First-principles data

| compound | system | theory | remark | isotropic ⁷⁵As hyperfine coupling a [MHz] | axial ⁷⁵As hyperfine coupling b (A∥ = a + 2b) [MHz] |
|---|---|---|---|---|---|
| zinc-blende gallium(III) arsenide | Si$_\text{Ga}$-V$_\text{Ga}$ complex, charge 0, spin 1, about C1 symmetry, nucleus: As with 3 Ga at 2.43 to 2.46 Å, 3.66 Å from the atom with the most spin | r²SCAN on HSE06 geometries | the ground state is unsure; rough, as it's sensitive to the k-mesh; the isotropic part lacks core polarization; in a test radical the isotropic part was over 25% off the all-electron value | 126 | 11.6 |